crystal; symmetry; system; method; remark; result
Te5I2; #166; -; vdW-DF-cx; -; magnetic moment 0.0 μB per atom
Zr3Pd4As4; #215; -; r²SCAN+rVV10; -; magnetic moment 0.0 μB per atom
NiAs-type zirconium monotelluride; -; -; r²SCAN; -; "density 7.53 g/cm³; energy above competing phases 82 meV/atom; cohesive energy 4.94 eV/atom; states at Fermi level 0.38 per eV per atom"
CaPd2Sn; #225; -; r²SCAN; -; magnetic moment 0.0 μB per atom
Li2Zn2Ga3P5; #119; -; r²SCAN+rVV10; -; "density 3.98 g/cm³; energy above competing phases 66 meV/atom; cohesive energy 3.30 eV/atom"
PbZnS2; Pnma; -; r²SCAN; without LO-TO splitting; highest zone-center phonon 345 cm⁻¹
BaMg2P2; #164; -; r²SCAN, of the electrons alone, at long wavelengths; -; "birefringence 0.049; refractive index 2.691"
ZnBr2; P3121; temperature: 300; r²SCAN; -; "lattice thermal conductivity in its best direction at 300 K by the Boltzmann equation in r2SCAN 0.57 W/(m K); lattice thermal conductivity in its worst direction at 300 K by the Boltzmann equation in r2SCAN 0.27 W/(m K); ratio of the best direction's lattice thermal conductivity to the worst's at 300 K by the Boltzmann equation in r2SCAN 2.09; mean lattice thermal conductivity with one isotope of each element at 300 K by the Boltzmann equation in r2SCAN 0.37 W/(m K); mean width of the phonons, as a share of their frequency, at 300 K by the Boltzmann equation in r2SCAN 6.4 %; share of the lattice thermal conductivity that is tunnelling between modes at 300 K by the Boltzmann equation in r2SCAN 38 %"